crystal	space group	case	theory	result
monoclinic C6 Si5 Sn1	Cm	under biaxial strain of -1% in the (001) plane	SevenNet-l3i5 (machine-learned potential)	strain energy per atom 3.403 meV per atom; mean biaxial stress (tension positive) -4.941 GPa
tetragonal Bi1 P1 S4	I-4	-	DFT-PBEsol	formation energy per atom -0.36 eV per atom
trigonal Al2 As1 P1	P3m1	+3.6% shear deformation between [0001] and [1-100]	DFT-HSE06	theoretical E_gap 2.31 eV
cubic Ag1 Al1 Li2	F-43m	-	DFT-r2SCAN	lowest zone-centre optic mode frequency (negative when imaginary) 177.0 cm-1
rhombohedral Cd1 S3 Se1 Zn3	R3m	ε_biax = +3% in the (0001) plane, all other strains zero	DFT-PBEsol	strain energy per atom 17.85 meV per atom; mean biaxial stress (tension positive) 4.428 GPa
rhombohedral Bi2 Sn1 Zn1	R3m	-	r2SCAN+rVV10	density of states within about 0.2 eV of the Fermi energy 0.131 states/eV per atom
rhombohedral Al4 As4 In3 P3	R3m	at 3 GPa	DFT-PBEsol	theoretical E_gap 0.76 eV
NiCu3Al3	Cm	-	DFT (LDA)	density of states within about 0.2 eV of the Fermi energy 0.238 states/eV per atom